* Ca3Fe2Ge3O12 [No. 230]: r2SCAN+U theoretical smallest direct gap 2.89 eV